First-principles data

With DD-RSH-CAM, we obtain for a vanadium-for-zirconium substitution in monoclinic zirconia [P2$_1$/c] (remark: this method missed its lab check on levels) a zero-phonon line for electron capture in charge state 0 of 3.67 eV, a relaxation energy E$_{rel}$ (electron capture, initial charge 0) of 1.67 eV, a mean phonon energy E$_{ph}$ for capture of an electron by the 0 charge state of 77 meV, a lower bound on the Huang–Rhys factor S for electron capture in charge state 0 of 21.7, a classical barrier for electron capture by multiphonon emission at a center of charge 0 of 0.59 eV and a peak photon energy emitted if electron capture by the 0 charge state is radiative of 1.99 eV. Calculations on a tantalum-for-dysprosium substitution (Ta$_{\mathrm{Dy}}$) in dysprosium oxide [Ia$\bar{3}$] (at the 24d position, 6 × O at ⟨d⟩ = 2.28 Å) with r2SCAN with HSE06 band edges (remark: a charge may not be stable) yield an E$_{ZPL}$ (hole capture, initial charge +1) of 4.60 eV, a reorganisation energy λ for hole capture by a centre of charge +1 of 1.03 eV, a ⟨ħω⟩ (h⁺ capture, initial q = +1) of 70 meV, a lower-bound estimate of the Huang–Rhys parameter S for hole trapping in charge state +1 of 14.7, a classical hole capture barrier from the configuration coordinate diagram (initial charge +1) of 3.11 eV and an emission FWHM at 300 K for hole capture in charge state +1 of 0.68 eV. With HSE06, we obtain for a chromium-for-bismuth substitution (Cr$_{\mathrm{Bi}}$) in rhombohedral bismuth telluride (remark: this method missed its lab check on levels) an E$_{ZPL}$ (hole capture, initial charge -1) of 0.56 eV, a reorganisation energy λ for hole capture by a centre of charge -1 of 0.36 eV, a ⟨ħω⟩ (h⁺ capture, initial q = -1) of 10 meV, a lower-bound estimate of the Huang–Rhys parameter S for hole trapping in charge state -1 of 37.0 and a classical hole capture barrier from the configuration coordinate diagram (initial charge -1) of 0.03 eV. With r2SCAN with HSE06 band edges, we obtain for interstitial cobalt (Co$_{\mathrm{i}}$) in zinc selenide (remark: a lower state may be missing) a zero-phonon line for electron capture in charge state +2 of 2.00 eV, a relaxation energy E$_{rel}$ (electron capture, initial charge +2) of 0.58 eV and a 300 K emission peak width (FWHM) for capture of a CBM electron by the +2 charge state of 0.41 eV. Calculations on interstitial C in diamond cubic Si [Fd-3m] with r2SCAN with HSE06 band edges (remark: a lower state may be missing) yield a zero-phonon line for electron capture in charge state +1 of 0.69 eV, a relaxation energy E$_{rel}$ (electron capture, initial charge +1) of 0.14 eV, a mean phonon energy E$_{ph}$ for capture of an electron by the +1 charge state of 53 meV, a lower bound on the Huang–Rhys factor S for electron capture in charge state +1 of 2.6, a classical barrier for electron capture by multiphonon emission at a center of charge +1 of 0.58 eV and a 300 K emission peak width (FWHM) for capture of a CBM electron by the +1 charge state of 0.23 eV. Calculations on interstitial Si in AlSb [F-43m] with r2SCAN+rVV10 with HSE06 band edges (remark: a lower state may be missing) yield a zero-phonon line for electron capture in charge state +2 of 0.98 eV, a relaxation energy E$_{rel}$ (electron capture, initial charge +2) of 0.19 eV, a mean phonon energy E$_{ph}$ for capture of an electron by the +2 charge state of 23 meV, a lower bound on the Huang–Rhys factor S for electron capture in charge state +2 of 8.3, a classical barrier for electron capture by multiphonon emission at a center of charge +2 of 0.80 eV and a 300 K emission peak width (FWHM) for capture of a CBM electron by the +2 charge state of 0.24 eV. With r2SCAN with HSE06 band edges, we obtain for Ce on Si's site in α-quartz SiO2 [P3221] (remark: not checked against measurements) an E$_{ZPL}$ (hole capture, initial charge -1) of 5.15 eV, a reorganisation energy λ for hole capture by a centre of charge -1 of 1.08 eV, a ⟨ħω⟩ (h⁺ capture, initial q = -1) of 89 meV, a lower-bound estimate of the Huang–Rhys parameter S for hole trapping in charge state -1 of 12.1, a classical hole capture barrier from the configuration coordinate diagram (initial charge -1) of 3.81 eV and an emission FWHM at 300 K for hole capture in charge state -1 of 0.76 eV. Calculations on a carbon-for-cerium substitution (C$_{\mathrm{Ce}}$) in ceria (CeO$_2$) [Fm$\bar{3}$m] with r2SCAN with HSE06 band edges yield a zero-phonon line for electron capture in charge state +1 of 2.78 eV, a relaxation energy E$_{rel}$ (electron capture, initial charge +1) of 0.84 eV, a mean phonon energy E$_{ph}$ for capture of an electron by the +1 charge state of 40 meV, a lower bound on the Huang–Rhys factor S for electron capture in charge state +1 of 21.1, a classical barrier for electron capture by multiphonon emission at a center of charge +1 of 1.12 eV and a 300 K emission peak width (FWHM) for capture of a CBM electron by the +1 charge state of 0.54 eV. Calculations on a cobalt-for-aluminum substitution (Co$_{\mathrm{Al}}$) in ordered In$_{0.125}$Al$_{0.875}$N [Cm] (atomically ordered alloy, substitution at the 4b Wyckoff site, 4 neighbouring N atoms, average site–N distance 1.89 Å) with HSE06 (remark: this method missed its lab check on levels) yield a zero-phonon line for electron capture in charge state 0 of 2.49 eV, a relaxation energy E$_{rel}$ (electron capture, initial charge 0) of 0.59 eV, a mean phonon energy E$_{ph}$ for capture of an electron by the 0 charge state of 86 meV, a lower bound on the Huang–Rhys factor S for electron capture in charge state 0 of 6.9, a classical barrier for electron capture by multiphonon emission at a center of charge 0 of 1.51 eV and a peak photon energy emitted if electron capture by the 0 charge state is radiative of 1.89 eV. Calculations on Ir on Si's site in α-Si3N4 [P31c] (on the 6c site with 4 N neighbours at a mean 1.74 Å) with r2SCAN with HSE06 band edges yield an E$_{ZPL}$ (hole capture, initial charge -1) of 3.39 eV, a reorganisation energy λ for hole capture by a centre of charge -1 of 0.83 eV, a ⟨ħω⟩ (h⁺ capture, initial q = -1) of 81 meV, a lower-bound estimate of the Huang–Rhys parameter S for hole trapping in charge state -1 of 10.2, a classical hole capture barrier from the configuration coordinate diagram (initial charge -1) of 1.97 eV and an emission FWHM at 300 K for hole capture in charge state -1 of 0.64 eV. With DD-RSH-CAM, we obtain for substitutional bromine (Br$_{\mathrm{Ge}}$) in germanium (remark: an unsure finite-size correction; a charge may not be stable; this method missed its lab check on levels) an E$_{ZPL}$ (hole capture, initial charge 0) of 0.38 eV, a reorganisation energy λ for hole capture by a centre of charge 0 of 0.25 eV, a ⟨ħω⟩ (h⁺ capture, initial q = 0) of 16 meV and a classical hole capture barrier from the configuration coordinate diagram (initial charge 0) of 0.02 eV. With DD-RSH-CAM, we obtain for a phosphorus-for-oxygen substitution (P$_{\mathrm{O}}$) in zircon-type hafnium silicate (remark: this method missed its lab check on levels) an E$_{ZPL}$ (hole capture, initial charge -1) of 5.16 eV, a reorganisation energy λ for hole capture by a centre of charge -1 of 0.99 eV, a ⟨ħω⟩ (h⁺ capture, initial q = -1) of 73 meV, a lower-bound estimate of the Huang–Rhys parameter S for hole trapping in charge state -1 of 13.6, a classical hole capture barrier from the configuration coordinate diagram (initial charge -1) of 4.39 eV and a PL peak position for radiative hole capture by the -1 charge state of 4.17 eV. Calculations on a molybdenum-for-aluminum substitution (Mo$_{\mathrm{Al}}$) in magnesium aluminate spinel with r2SCAN with HSE06 band edges yield a zero-phonon line for electron capture in charge state +1 of 3.81 eV, a relaxation energy E$_{rel}$ (electron capture, initial charge +1) of 1.01 eV, a mean phonon energy E$_{ph}$ for capture of an electron by the +1 charge state of 89 meV, a lower bound on the Huang–Rhys factor S for electron capture in charge state +1 of 11.4, a classical barrier for electron capture by multiphonon emission at a center of charge +1 of 1.94 eV and a 300 K emission peak width (FWHM) for capture of a CBM electron by the +1 charge state of 0.73 eV. Calculations on interstitial cobalt (Co$_{\mathrm{i}}$) in c-boron phosphide with r2SCAN with HSE06 band edges (remark: a lower state may be missing) yield a zero-phonon line for electron capture in charge state +1 of 0.99 eV, a relaxation energy E$_{rel}$ (electron capture, initial charge +1) of 0.08 eV and a 300 K emission peak width (FWHM) for capture of a CBM electron by the +1 charge state of 0.15 eV. Calculations on an antimony-for-aluminum substitution (Sb$_{\mathrm{Al}}$) in CuAu-I Ga$_{0.5}$Al$_{0.5}$As (ordered alloy) with HSE06 yield an E$_{ZPL}$ (hole capture, initial charge +1) of 0.93 eV, a reorganisation energy λ for hole capture by a centre of charge +1 of 0.23 eV, a ⟨ħω⟩ (h⁺ capture, initial q = +1) of 27 meV, a lower-bound estimate of the Huang–Rhys parameter S for hole trapping in charge state +1 of 8.4, a classical hole capture barrier from the configuration coordinate diagram (initial charge +1) of 0.55 eV and a PL peak position for radiative hole capture by the +1 charge state of 0.71 eV. With HSE06, we obtain for a phosphorus-for-nitrogen substitution (P$_{\mathrm{N}}$) in hexagonal boron nitride an E$_{ZPL}$ (hole capture, initial charge -1) of 4.91 eV, a reorganisation energy λ for hole capture by a centre of charge -1 of 0.63 eV, a ⟨ħω⟩ (h⁺ capture, initial q = -1) of 84 meV, a lower-bound estimate of the Huang–Rhys parameter S for hole trapping in charge state -1 of 7.5, a classical hole capture barrier from the configuration coordinate diagram (initial charge -1) of 7.21 eV and a PL peak position for radiative hole capture by the -1 charge state of 4.27 eV. With DD-RSH-CAM, we obtain for a nickel-for-aluminum substitution (Ni$_{\mathrm{Al}}$) in yttrium aluminum garnet (YAG) (Wyckoff 16a site, 6-fold coordinated by O, mean neighbour distance 1.92 Å) (remark: this method missed its lab check on levels) a zero-phonon line for electron capture in charge state 0 of 5.15 eV, a relaxation energy E$_{rel}$ (electron capture, initial charge 0) of 1.21 eV, a mean phonon energy E$_{ph}$ for capture of an electron by the 0 charge state of 80 meV, a lower bound on the Huang–Rhys factor S for electron capture in charge state 0 of 15.1, a classical barrier for electron capture by multiphonon emission at a center of charge 0 of 3.22 eV and a peak photon energy emitted if electron capture by the 0 charge state is radiative of 3.94 eV. With r2SCAN+rVV10 with HSE06 band edges, we obtain for interstitial hydrogen (H$_{\mathrm{i}}$) in rhombohedral molybdenum disulfide (remark: a lower state may be missing; a charge may not be stable; not checked against measurements) an E$_{ZPL}$ (hole capture, initial charge 0) of 0.95 eV and a reorganisation energy λ for hole capture by a centre of charge 0 of 0.55 eV. With HSE06, we obtain for Mo on In's site in zinc-blende InP [F-43m] an E$_{ZPL}$ (hole capture, initial charge 0) of 1.01 eV, a reorganisation energy λ for hole capture by a centre of charge 0 of 0.13 eV, a PL peak position for radiative hole capture by the 0 charge state of 0.88 eV and an emission FWHM at 300 K for hole capture in charge state 0 of 0.19 eV. With DD-RSH-CAM, we obtain for a silicon-for-selenium substitution (Si$_{\mathrm{Se}}$) in 2H-molybdenum diselenide [P6$_3$/mmc] a zero-phonon line for electron capture in charge state 0 of 0.73 eV. With DD-RSH-CAM, we obtain for a nickel-for-barium substitution (Ni$_{\mathrm{Ba}}$) in tetragonal barium titanate (remark: the perfect host is probably unstable at 0 K; this method missed its lab check on levels) a zero-phonon line for electron capture in charge state +1 of 3.43 eV, a relaxation energy E$_{rel}$ (electron capture, initial charge +1) of 1.42 eV, a mean phonon energy E$_{ph}$ for capture of an electron by the +1 charge state of 72 meV, a lower bound on the Huang–Rhys factor S for electron capture in charge state +1 of 19.6, a classical barrier for electron capture by multiphonon emission at a center of charge +1 of 0.71 eV and a peak photon energy emitted if electron capture by the +1 charge state is radiative of 2.01 eV. Calculations on interstitial silicon (Si$_{\mathrm{i}}$) in alpha-alumina [R$\bar{3}$c] with HSE06 (remark: a lower state may be missing; this method missed its lab check on levels) yield an E$_{ZPL}$ (hole capture, initial charge +3) of 4.14 eV, a reorganisation energy λ for hole capture by a centre of charge +3 of 2.38 eV, a PL peak position for radiative hole capture by the +3 charge state of 1.75 eV and an emission FWHM at 300 K for hole capture in charge state +3 of 1.01 eV. With DD-RSH-CAM, we obtain for a boron-for-germanium substitution (B$_{\mathrm{Ge}}$) in α-quartz germanium dioxide (remark: this method missed its lab check on levels) a zero-phonon line for electron capture in charge state 0 of 4.40 eV, a relaxation energy E$_{rel}$ (electron capture, initial charge 0) of 2.43 eV, a mean phonon energy E$_{ph}$ for capture of an electron by the 0 charge state of 55 meV, a lower bound on the Huang–Rhys factor S for electron capture in charge state 0 of 44.5, a classical barrier for electron capture by multiphonon emission at a center of charge 0 of 0.40 eV and a peak photon energy emitted if electron capture by the 0 charge state is radiative of 1.97 eV. Calculations on a vanadium-for-tungsten substitution in 2H-tungsten diselenide [P6$_3$/mmc] with HSE06 (remark: not converged with the cell's size; this method missed its lab check on levels) yield a zero-phonon line for electron capture in charge state 0 of 1.22 eV, a relaxation energy E$_{rel}$ (electron capture, initial charge 0) of 0.01 eV, a peak photon energy emitted if electron capture by the 0 charge state is radiative of 1.21 eV and a 300 K emission peak width (FWHM) for capture of a CBM electron by the 0 charge state of 0.05 eV.